Computed values

| Compound | Space group | Case | Method | Closest tungsten–selenium distance, charge state +2 [Å] | Distance of the W atom from the lattice site, charge +2 [Å] | Closest tungsten–selenium distance, charge state +1 [Å] | Distance of the W atom from the lattice site, charge +1 [Å] | Closest tungsten–selenium distance, charge state 0 [Å] | Distance of the W atom from the lattice site, charge 0 [Å] |
|---|---|---|---|---|---|---|---|---|---|
| MgZn7Se8 | F-43m | W on Zn's site, an ordered alloy, on the 4b site with 4 Se neighbours at a mean 2.47 Å | HSE06 | 2.44 | 0.03 | 2.49 | 0.16 | 2.53 | 0.06 |